Relaxed structures from a DFT study of a Si dangling bond (backed by two Ge and one O) near the interface of HfO2/SiO2 on Si0.75Ge0.25(001) strained to Si

They can include metastable forms and reference structures, such as a clean host or a free molecule. Learned potentials proposed many of the starting structures, and made any amorphous part.

A reaction's end (Ge22H4Hf33O130Si100, charge +1, net moment 1 μB), relaxed in r2SCAN:
289
Lattice="10.8885 0 0 0 10.8885 0 1.0626 -0.3853 38.1647" pbc="T T T"
O 2.836 2.782 0.1
Si 4.043 3.881 0.211
O 8.306 8.135 0.153
Si 9.464 9.274 0.189
Si 1.559 1.804 0.324
Si 1.972 7.052 0.287
H 3.768 10.592 0.324
Si 7.19 6.985 0.413
Si 7.501 1.808 0.468
Si 9.135 3.587 0.47
Si 0.221 8.12 1.491
Ge 2.774 0.143 1.601
Si 8.508 0.058 1.631
Si 5.681 2.792 1.599
Si 3.068 5.519 1.641
Ge 5.526 8.216 1.553
Ge 8.301 5.389 1.737
Ge 10.93 2.788 1.784
Si 1.534 9.47 2.943
Ge 6.989 9.603 2.917
Si 4.312 1.411 2.951
Ge 1.557 4.228 2.994
Si 9.797 6.789 2.96
Si 6.921 4.09 3.135
Si 4.357 6.821 3.082
Si 9.765 1.29 3.169
Ge 8.385 8.171 4.337
Si 5.62 0.038 4.369
Si 8.349 2.71 4.433
Ge 2.93 2.755 4.374
Si 0.195 5.513 4.445
Si 2.931 8.185 4.368
Si 0.282 10.838 4.442
Si 5.653 5.482 4.504
Si 6.978 1.364 5.749
Si 9.747 9.521 5.749
Si 1.589 1.366 5.796
Si 4.267 4.122 5.785
Si 9.732 4.096 5.781
Si 7.04 6.836 5.816
Si 1.57 6.856 5.751
Si 4.286 9.553 5.761
Ge 8.365 0.001 7.136
Ge 5.614 2.718 7.149
Si 2.967 0.044 7.167
Si 0.211 2.731 7.16
Ge 2.907 5.487 7.173
Si 8.407 5.477 7.172
Si 5.658 8.2 7.166
Ge 11.068 8.153 7.17
Si 9.736 1.373 8.524
Si 1.544 4.104 8.548
Ge 6.998 4.124 8.539
Si 4.318 6.828 8.545
Ge 1.568 9.571 8.538
Si 4.292 1.373 8.586
Si 9.723 6.802 8.596
Si 7.012 9.536 8.559
Si 5.692 0.03 9.938
Si 11.034 0.004 9.921
Si 2.948 2.794 9.909
Si 8.36 8.183 9.949
Ge 8.357 2.701 9.96
Si 11.095 5.449 9.952
Si 5.631 5.471 9.956
Ge 2.96 8.18 9.966
Si 1.553 1.395 11.136
Si 9.702 4.116 11.288
Si 1.559 6.807 11.329
Si 6.986 6.83 11.294
Si 4.375 9.562 11.29
Si 6.998 1.343 11.402
Si 4.307 4.113 11.364
Si 9.692 9.543 11.358
Ge 2.955 0.106 12.526
Ge 11.056 2.658 12.564
Si 2.972 5.534 12.713
Ge 8.33 5.471 12.714
Si 11.092 8.177 12.691
Si 8.332 -0.027 12.808
Si 5.659 2.731 12.774
Ge 5.681 8.19 12.765
Ge 1.559 4.076 13.895
Si 1.642 9.589 13.882
Si 4.285 1.331 14.088
Si 9.764 1.313 14.073
Si 9.742 6.846 14.089
Si 6.979 4.097 14.177
Si 4.23 6.91 14.194
Ge 7.031 9.523 14.362
Si 2.633 2.504 15.25
Si 0.54 0.167 15.316
Si 8.707 2.958 15.344
Si 10.917 5.21 15.257
Si 3.25 8.767 15.371
Si 5.052 10.42 15.419
Si 5.83 5.754 15.469
Si 8.252 7.828 15.647
O 1.561 1.371 15.74
O 9.815 4.094 15.8
O 7.059 6.746 15.883
H 0.801 5.82 16.357
O 3.058 3.305 16.588
O 8.175 2.176 16.672
O 11.183 10.231 16.711
H 5.298 -0.037 16.824
O 2.464 8.639 16.831
O 5.1 5.415 16.881
O 8.897 8.067 17.133
Si 1.267 9.352 17.699
O 6.473 3.553 18.018
Si 2.587 3.373 18.141
Si 7.85 2.71 18.173
O 1.062 3.968 18.236
O 10.027 5.896 18.157
Si 5.312 4.647 18.287
Si 9.781 7.483 18.381
O 11.213 8.235 18.386
O 2.678 1.889 18.743
O 9.222 3.458 18.651
O 3.825 4.21 18.8
Si 10.497 4.48 18.823
O 1.957 10.26 18.84
O 7.423 1.503 19.13
O 5.954 5.566 19.45
Si 2.062 0.75 19.697
O 8.994 7.725 19.799
O 0.56 1.27 20.051
O 6.657 10.065 20.141
Si 7.521 0.54 20.417
O 10.723 4.731 20.388
O 9.12 0.258 20.581
O 2.927 0.56 21.038
Si 6.387 5.183 20.971
Si 10.379 1.026 21.216
O 7.83 4.521 21.231
Si 9.191 7.985 21.396
Hf 5.992 8.797 21.481
O 5.281 4.151 21.592
O 6.385 6.657 21.668
O 10.368 8.946 21.734
O 7.072 1.202 21.81
O 3.247 5.747 21.82
Hf 9.71 4.455 22.001
O 4.141 8.22 22.033
O 10.022 2.411 22.057
O 9.316 6.574 22.244
O 7.854 8.571 22.22
O 2.852 3.129 22.323
O 1.544 7.686 22.308
Si 3.885 4.355 22.351
O 11.027 0.27 22.496
Si 3.008 7.175 22.527
O 5.379 10.274 22.739
Hf 3.147 1.024 22.954
O 11.289 4.806 23.305
Hf 0.688 9.223 23.283
O 2.577 9.945 23.448
Hf 7.576 6.633 23.5
Hf 6.574 0.84 23.701
O 4.9 1.952 23.747
O 1.584 1.803 23.889
O 3.835 4.591 24.008
O 6.465 5.002 23.977
Hf 10.428 1.528 24.12
O 8.855 4.854 24.108
O 8.403 1.974 24.166
O 3.341 7.199 24.203
O 5.873 7.61 24.196
Hf 1.841 3.818 24.332
Hf 4.429 9.186 24.29
O 11.457 7.817 24.817
Hf 10.425 6.022 24.895
O 8.727 7.444 24.95
O 10.631 10.591 24.893
Hf 5.033 5.914 25.141
O 6.214 10.137 25.053
O 3.709 0.327 25.214
Hf 7.497 3.597 25.172
O 10.994 3.063 25.416
O 1.375 5.469 25.626
O 6.576 1.661 25.709
Hf 4.537 2.19 25.883
O 2.71 3 26.057
O 5.581 4.003 26.087
Hf 2.149 7.306 26.168
O 3.709 8.761 26.19
O 6.694 6.261 26.48
O 3.753 6.013 26.666
O 8.597 9.757 26.682
O 9.784 5.982 26.769
Hf 6.813 -0.259 26.918
Hf 8.292 7.575 26.944
Hf 10.515 10.409 26.947
O 1.449 0.765 27.01
O 1.273 9.108 27.027
O 7.989 3.745 27.064
Hf 3.013 10.463 27.062
O 9.918 1.442 27.19
Hf 0.931 2.704 27.312
O 4.683 0.877 27.512
O 6.491 8.801 27.718
Hf 6.502 4.904 28.048
O 1.932 6.887 28.228
O 9.967 7.93 28.181
O 7.259 1.118 28.352
O 10.383 3.9 28.362
Hf 8.868 2.482 28.533
O 2.234 3.776 28.478
O 4.897 3.652 28.609
Hf 3.37 5.458 28.647
O 8.016 6.157 28.706
Hf 9.949 5.842 28.907
O 5.215 6.374 29.006
O 2.765 9.702 29.023
O 10.613 10.32 29.033
Hf 0.827 8.499 29.133
Hf 5.589 1.866 29.358
O 0.916 1.853 29.509
Hf 5.759 8.312 29.547
O 7.289 3.456 29.561
O 5.398 10.464 29.816
O 3.722 1.491 30.06
O 11.06 6.926 30.277
O 9.267 1.867 30.432
Hf 2.349 2.954 30.356
O 2.895 5.103 30.538
O 7.375 8.184 30.527
Hf 10.89 0.477 30.74
Hf 3.596 10.344 30.675
O 9.527 4.653 30.895
O 0.919 9.349 31.044
O 4.398 8.454 31.055
O 5.845 2.488 31.396
Hf 7.92 3.229 31.546
O 1.939 0.843 31.764
O 1.047 3.676 31.81
Si 10.568 4.492 32.11
Si 7.702 8.393 32.094
O 3.494 3.369 32.227
O 7.069 4.914 32.236
Hf 11.155 7.855 32.289
O 9.874 0.077 32.436
O 2.386 7.203 32.427
O 9.163 7.837 32.37
O 7.449 9.942 32.46
Hf 2.504 5.174 32.606
Si 4.823 2.588 32.666
O 7.8 1.697 32.795
O 11.225 5.801 32.781
O 6.493 7.579 32.915
O 3.208 9.825 32.866
Si 8.398 0.232 33.071
Si 2.742 0.462 33.148
O 4.253 1.111 33.057
O 4.715 5.93 33.099
Hf 4.052 7.941 33.115
O 9.746 3.575 33.213
Si 6.365 5.926 33.244
O 5.43 3.312 34.001
O 11.2 8.696 34.094
O 1.917 0.769 34.47
O 2.425 5.17 34.577
O 8.251 0.044 34.698
O 7.169 5.827 34.667
Si 9.962 3.42 34.867
O 3.418 7.586 34.989
O 11.492 2.879 35.213
O 8.782 2.486 35.425
O 9.621 4.893 35.428
O 9.255 7.449 35.413
O 3.476 2.536 35.498
Si 5.103 2.788 35.52
Si 10.756 8.112 35.517
Si 1.941 1.961 35.572
Si 8.475 6.043 35.615
Si 2.434 6.422 35.59
Si 7.791 1.219 35.7
O 6.181 1.559 35.673
O 11.821 6.958 35.909
O 5.436 3.787 36.778
O 10.805 9.197 36.768
O 1.833 1.285 37.05
O 2.862 5.842 37.063
O 7.865 5.967 37.126
O 8.109 0.751 37.212
H 10.734 3.649 37.337
Si 5.344 8.775 37.787
O 3.929 7.966 38.043

A reaction's end (Ge22H4Hf33O130Si100, charge +1, net moment 1 μB), relaxed in r2SCAN:
289
Lattice="10.8885 0 0 0 10.8885 0 1.0626 -0.3853 38.1647" pbc="T T T"
O 2.841 2.769 0.107
O 8.332 8.13 0.143
Si 4.051 3.859 0.209
Si 9.492 9.271 0.188
Si 1.597 1.742 0.337
Si 1.982 7.041 0.28
Si 7.267 6.938 0.395
H 5.224 9.068 0.406
Si 7.507 1.803 0.467
Si 9.162 3.562 0.469
Ge 2.854 0.011 1.468
Si 0.251 8.142 1.504
Si 8.532 0.062 1.626
Si 5.683 2.776 1.602
Si 3.054 5.496 1.627
Ge 5.701 8.126 1.699
Ge 0.07 2.759 1.771
Ge 8.343 5.361 1.75
Si 4.28 1.356 2.884
Si 1.528 9.548 2.941
Ge 1.557 4.211 2.995
Si 9.822 6.794 2.959
Ge 7.06 9.643 2.988
Si 6.908 4.097 3.127
Si 4.28 6.823 3.092
Si 9.763 1.308 3.176
Ge 2.942 2.727 4.346
Si 5.604 0.058 4.366
Si 8.337 2.725 4.432
Si 0.203 5.51 4.446
Si 2.89 8.231 4.369
Ge 8.421 8.162 4.367
Si 0.264 -0.036 4.459
Si 5.641 5.501 4.491
Si 6.97 1.374 5.749
Si 1.59 1.374 5.795
Si 4.259 4.115 5.764
Si 9.731 4.101 5.78
Si 7.036 6.839 5.816
Si 1.568 6.862 5.752
Si 9.758 9.533 5.775
Si 4.286 9.558 5.761
Ge 8.352 0.008 7.14
Ge 5.611 2.732 7.146
Si 2.967 0.05 7.166
Si 0.211 2.738 7.16
Ge 2.907 5.486 7.163
Si 8.403 5.48 7.172
Si 5.656 8.204 7.166
Ge 11.074 8.156 7.183
Si 9.735 1.376 8.521
Si 1.542 4.11 8.547
Ge 6.999 4.127 8.542
Si 4.318 6.825 8.541
Ge 1.576 9.575 8.544
Si 4.291 1.381 8.583
Si 9.719 6.806 8.597
Si 7.006 9.541 8.563
Si 5.688 0.036 9.938
Si 11.033 0.007 9.92
Si 2.945 2.799 9.908
Ge 8.357 2.703 9.961
Si 5.63 5.474 9.956
Si 11.092 5.453 9.953
Ge 2.964 8.179 9.966
Si 8.358 8.188 9.95
Si 1.551 1.4 11.136
Si 9.701 4.119 11.288
Si 1.558 6.81 11.329
Si 6.984 6.834 11.294
Si 4.374 9.565 11.291
Si 6.997 1.346 11.403
Si 4.306 4.117 11.364
Si 9.691 9.547 11.357
Ge 2.952 0.108 12.525
Ge 11.054 2.661 12.564
Si 2.971 5.537 12.713
Ge 8.329 5.474 12.714
Si 11.091 8.18 12.69
Si 8.331 -0.024 12.809
Si 5.657 2.734 12.774
Ge 5.682 8.194 12.767
Ge 1.558 4.078 13.895
Si 1.639 9.593 13.883
Si 4.282 1.333 14.087
Si 9.762 1.317 14.073
Si 9.741 6.849 14.088
Si 6.977 4.1 14.176
Si 4.228 6.915 14.194
Ge 7.029 9.527 14.364
Si 2.632 2.507 15.25
Si 0.537 0.171 15.316
Si 8.705 2.961 15.344
Si 10.915 5.212 15.255
Si 3.247 8.77 15.372
Si 5.048 10.423 15.419
Si 5.828 5.758 15.469
Si 8.251 7.832 15.646
O 1.559 1.375 15.74
O 9.812 4.097 15.8
O 7.057 6.75 15.882
H 0.798 5.822 16.356
O 3.056 3.307 16.588
O 8.171 2.18 16.672
O 11.179 10.236 16.712
H 5.292 -0.031 16.823
O 2.46 8.643 16.831
O 5.098 5.419 16.881
O 8.894 8.071 17.133
Si 1.264 9.357 17.699
O 6.469 3.556 18.019
Si 2.584 3.377 18.14
Si 7.846 2.714 18.174
O 1.059 3.971 18.235
O 10.025 5.9 18.157
Si 5.308 4.651 18.287
Si 9.778 7.487 18.381
O 11.21 8.241 18.387
O 2.676 1.893 18.745
O 9.218 3.462 18.651
O 3.822 4.215 18.8
Si 10.494 4.483 18.823
O 1.954 10.264 18.84
O 7.42 1.507 19.131
O 5.951 5.57 19.45
Si 2.059 0.754 19.698
O 8.99 7.727 19.799
O 11.446 1.274 20.052
O 6.654 10.068 20.141
Si 7.518 0.543 20.417
O 10.72 4.733 20.388
O 9.117 0.26 20.581
O 2.924 0.562 21.039
Si 6.384 5.186 20.971
Si 10.376 1.029 21.216
O 7.827 4.523 21.23
Si 9.188 7.987 21.396
Hf 5.989 8.799 21.481
O 5.278 4.153 21.591
O 6.382 6.659 21.668
O 10.365 8.948 21.733
O 7.069 1.204 21.811
O 3.244 5.748 21.82
Hf 9.707 4.457 22.001
O 4.139 8.222 22.033
O 10.018 2.413 22.057
O 9.313 6.576 22.244
O 7.851 8.573 22.221
O 2.849 3.13 22.323
O 1.541 7.688 22.307
Si 3.882 4.357 22.351
O 11.023 0.272 22.496
Si 3.005 7.176 22.527
O 5.376 10.276 22.739
Hf 3.145 1.025 22.955
O 11.286 4.807 23.305
Hf 0.685 9.225 23.282
O 2.574 9.946 23.448
Hf 7.573 6.635 23.5
Hf 6.571 0.842 23.702
O 4.897 1.953 23.748
O 1.581 1.804 23.889
O 3.832 4.593 24.008
O 6.463 5.003 23.977
Hf 10.425 1.53 24.12
O 8.852 4.855 24.108
O 8.4 1.975 24.166
O 3.338 7.2 24.202
O 5.87 7.611 24.197
Hf 1.839 3.819 24.332
Hf 4.426 9.187 24.29
O 11.454 7.818 24.817
Hf 10.422 6.023 24.895
O 10.628 10.592 24.893
O 8.724 7.444 24.951
Hf 5.03 5.916 25.141
O 6.211 10.138 25.053
O 3.706 0.328 25.215
Hf 7.493 3.598 25.172
O 10.991 3.065 25.416
O 1.372 5.47 25.626
O 6.573 1.662 25.71
Hf 4.534 2.191 25.884
O 2.707 3 26.056
O 5.578 4.003 26.088
Hf 2.146 7.307 26.166
O 3.706 8.762 26.19
O 6.691 6.261 26.481
O 3.75 6.015 26.665
O 8.594 9.757 26.683
O 9.781 5.981 26.769
Hf 6.81 -0.26 26.919
Hf 8.288 7.575 26.945
Hf 10.512 10.409 26.946
O 1.446 0.765 27.01
O 1.27 9.108 27.026
O 7.986 3.745 27.065
Hf 3.01 10.463 27.063
O 9.915 1.442 27.189
Hf 0.928 2.704 27.311
O 4.681 0.877 27.513
O 6.488 8.801 27.72
Hf 6.498 4.903 28.049
O 1.929 6.888 28.227
O 9.963 7.93 28.181
O 7.256 1.117 28.353
O 10.38 3.899 28.362
Hf 8.865 2.482 28.533
O 2.231 3.777 28.476
O 4.893 3.651 28.609
Hf 3.366 5.46 28.645
O 8.013 6.157 28.707
Hf 9.945 5.841 28.907
O 5.211 6.374 29.006
O 2.763 9.701 29.023
O 10.61 10.32 29.032
Hf 0.825 8.499 29.132
Hf 5.586 1.864 29.359
O 0.915 1.853 29.509
Hf 5.754 8.312 29.549
O 7.286 3.455 29.561
O 5.394 10.463 29.818
O 3.718 1.489 30.06
O 11.057 6.926 30.276
O 9.265 1.866 30.432
Hf 2.348 2.954 30.353
O 2.892 5.105 30.536
O 7.37 8.184 30.529
Hf 10.889 0.477 30.74
Hf 3.591 10.343 30.678
O 9.524 4.65 30.897
O 0.918 9.348 31.043
O 4.394 8.453 31.058
O 5.843 2.484 31.396
Hf 7.917 3.227 31.546
O 1.936 0.841 31.767
O 1.047 3.676 31.807
Si 10.567 4.489 32.111
Si 7.698 8.391 32.096
O 3.494 3.37 32.223
O 7.065 4.912 32.236
Hf 11.151 7.853 32.285
O 9.871 0.075 32.433
O 2.382 7.202 32.428
O 9.16 7.833 32.369
O 7.447 9.94 32.464
Hf 2.502 5.172 32.603
Si 4.821 2.587 32.666
O 7.8 1.696 32.796
O 11.222 5.8 32.779
O 6.491 7.577 32.918
O 3.204 9.824 32.868
Si 8.398 0.231 33.071
O 4.249 1.11 33.057
O 4.711 5.93 33.102
Hf 4.045 7.94 33.12
Si 2.739 0.462 33.152
O 9.752 3.567 33.215
Si 6.361 5.924 33.243
O 5.427 3.312 34
O 11.192 8.704 34.087
O 1.917 0.764 34.476
O 2.418 5.164 34.573
O 8.257 0.044 34.699
O 7.169 5.822 34.665
Si 9.97 3.415 34.869
O 3.403 7.582 34.992
O 11.496 2.869 35.225
O 8.785 2.487 35.428
O 9.63 4.894 35.419
O 9.247 7.454 35.409
O 3.478 2.53 35.5
Si 5.103 2.784 35.519
Si 10.75 8.118 35.509
Si 1.946 1.949 35.588
Si 8.481 6.04 35.602
Si 2.419 6.415 35.587
Si 7.794 1.22 35.699
O 6.186 1.56 35.668
O 11.805 6.955 35.894
O 5.436 3.781 36.779
O 10.814 9.2 36.764
O 1.849 1.265 37.061
O 2.82 5.832 37.064
O 7.881 5.956 37.12
O 8.11 0.75 37.211
H 10.73 3.657 37.337
Si 4.92 9.23 37.768
O 4.024 7.877 38.014
